compound, case, functional, remark, result
an O vacancy with 2 N in place of 2 O beside it near the interface of amorphous HfO2 on amorphous InGa3Zn2O8, 0.2 Å into the amorphous HfO2 from interface 1, HISS, one site in one model; the glass itself may hold the carrier; includes a wider rearrangement of the stack; the same calculation in HSE06 missed its lab check, (+2/0) charge transition level above the VBM of amorphous InGa3Zn2O8 3.12 eV
O interstitial near the amorphous Al2O3/amorphous InGa3Zn2O8 interface, "host a-Al2O3, depth from interface 2: 2.9 Å, bonded neighbors: 4 Al at q = +2, 3 Al at q = -2", HISS, one site in one model; a metastable level in HSE06; the glass itself may hold the carrier; the same calculation in HSE06 missed its lab check, (+1/0) charge transition level above the VBM of amorphous InGa3Zn2O8 0.97 eV